First-principles data

tetragonal rutile tin dioxide, Co-for-Sn substitution (Co_Sn), charge -1, spin 2, about D2h symmetry, nucleus: Co with 6 O at 2.01 to 2.04 Å, part of the defect and with the most spin | hybrid DFT (HSE06) (remark: not checked against measurements) | quadrupolar coupling constant C_Q of ⁵⁹Co: 221 MHz | electric field gradient asymmetry parameter: 0.14
anatase titanium dioxide, Co-for-Ti substitution (Co_Ti), charge +2, spin 3/2, about C1 symmetry, nucleus: Co with 6 O at 1.76 to 1.93 Å, part of the defect and with the most spin | DD-PBE0 on HSE06 geometries (remark: not checked against measurements; a lower, rearranged state exists) | quadrupolar coupling constant C_Q of ⁵⁹Co: -87.2 MHz
cubic yttrium oxide in Ia-3, Co-for-Y substitution (Co_Y), charge +2, spin 3, on the Y site with 6 O at a mean 2.28 Å, about C1 symmetry, nucleus: Co with 4 O at 1.83 to 1.85 Å, part of the defect and with the most spin | r2SCAN on HSE06 geometries (remark: not checked against measurements; a lower, rearranged state exists; the sign means little, as η is near 1) | quadrupolar coupling constant C_Q of ⁵⁹Co: 31.3 MHz